Calculated properties

| Formula | Symmetry | Case | Theory | Density of states within about 0.4 eV of the Fermi level [states/eV per atom] | Spin polarisation near the Fermi level [%] | Largest spin moment on one atom [μB] |
|---|---|---|---|---|---|---|
| Co1 Mg6 Sn2 | P-62m | neutral tin-on-magnesium antisite defect (13-fold site), supercell size: 27 atoms | optB86b-vdW | 0.417 | -3.05 | 0.842 |